Computed values

| crystal | system | functional | remark | result |
|---|---|---|---|---|
| monoclinic HfO2(010) between TiN(001) electrodes with 3.7 more O per nm² | Ti atom (bonded to 5 N at 1.94 to 2.15 Å; 2.3 Å from the defect's centre; in the electrode's outer plane) at an O vacancy (2.0 Å into the monoclinic HfO2(010) from the electrode's outer plane) in a stack | LAK ΔSCF on r2SCAN geometries | atoms' shifts narrowly missed their lab check; one small model of the interface; a lower structure may be missing | core-level Ti 2p binding-energy shift (relative to the same atom without the defect) -0.62 eV |
| anatase (O2Ti) | aluminum-vacancy pair (Al_Ti–Vac_O), charge +1, atom: Ti with 5 O at 1.84 to 1.94 Å, 2.1 Å from the defect | PBEsol ΔSCF on r2SCAN geometries | such values missed their lab check, which had only other elements; HSE06 may give another structure | core-level Ti 2p binding-energy shift (relative to the perfect crystal) -0.22 eV |
| orthorhombic Hf0.5Zr0.5O2 between TiN(111) electrodes with 5.6 more O per nm² | Ti atom (bonded to 7 O at 2.08 to 2.23 Å and 1 Zr at 2.62 Å; 3.1 Å from the defect's centre; 2.5 Å into the orthorhombic Hf0.5Zr0.5O2 from the electrode's outer plane that the polarization points towards) at Al on N's site (in the electrode's outer plane that the polarization points towards) in a stack | LAK ΔSCF on r2SCAN geometries | atoms' shifts narrowly missed their lab check; one small model of the interface; the oxide has a head-to-head domain wall; includes a wider rearrangement of the stack; atoms move off their sites | core-level Ti 2p binding-energy shift (relative to the same atom without the defect) -0.29 eV |
| HfO2/SiO2 (both amorphous) between (001)-oriented TiN electrodes with O added at an areal density of 1.7 nm⁻² | Ti atom (bonded to 1 C at 1.87 Å and 5 N at 2.11 to 2.35 Å; bonded to the added C; in the electrode's outer plane against the amorphous HfO2) at C on O's site (2.1 Å into the amorphous HfO2 from the electrode's outer plane) in a stack | PBEsol ΔSCF on r2SCAN geometries | atoms' shifts narrowly missed their lab check; one small model of the interface; includes a wider rearrangement of the stack | core-level Ti 2p binding-energy shift (relative to the same atom without the defect) -0.34 eV; initial-state part of the Ti 2p shift (relative to the same atom without the defect) -0.89 eV; final-state (screening) part of the Ti 2p shift (relative to the same atom without the defect) 0.55 eV |